| Crystal | System | Theory | Shortest N_ads–Ru_surf bond distance [Å] | Largest change in d(C–N) from the free to the adsorbed molecule [Å] | Largest change in d(C–H) from the free to the adsorbed molecule [Å] | Largest change in d(N–H) from the free to the adsorbed molecule [Å] |
|---|---|---|---|---|---|---|
| MeNH2 adsorbed on bare Ru(0001) | coverage 0.99 per nm², intact | r2SCAN+rVV10 | 2.20 | 0.014 | -0.007 | 0.005 |